DFT results

According to PBEsol on HSE06 geometries, a complex of O-site F and Hf-site Al in monoclinic hafnium oxide in P21/c (charge +1, spin 1/2, on the O site with 3 Hf at a mean 2.08 Å, about C1 symmetry, nucleus: O with 3 Hf at 2.05 to 2.15 Å, 2.67 Å from the atom with the most spin) (remark: a lower, rearranged state exists; the sign means little, as η is near 1) has a ¹⁷O quadrupole coupling constant of 0.88 MHz.
According to r2SCAN meta-GGA, a Ru interstitial in bixbyite indium oxide in Ia-3 has a Q_Bader(Ru), q = +5 of 1.94 e, a Q_Bader(Ru), q = +4 of 1.67 e, a Q_Bader(Ru), q = +3 of 1.33 e and a Q_Bader(Ru), q = +2 of 0.96 e.
According to RPBE, Mo (molybdenum) in Im-3m (stretched equally in all directions within (100), thickness unconstrained) (remark: not checked against measurements) has a biaxial σ_ideal (true stress, first peak) of 26.6 GPa and a biaxial ε_eng at σ_peak of 8.5 %.
At the optB86b-vdW level, parallel-stacked bilayer MoSe2 along the AbA BcB → AbA CaC sliding path (+4% equibiaxial strain, bottom-up stacking notation, uppercase anions) (remark: not checked against measurements) shows a strained lattice constant a (fixed at the isolated layer's value at this strain) of 3.423 Å, a change in the vacuum-to-vacuum electric potential difference, top minus bottom of 132.5 mV, a switchable 2D polarization (half the absolute change in out-of-plane dipole moment per unit area) of 0.587 pC/m, a single-layer 2D elastic constant C11 of 86.3 N/m and a single-layer 2D elastic constant C12 of 19.9 N/m.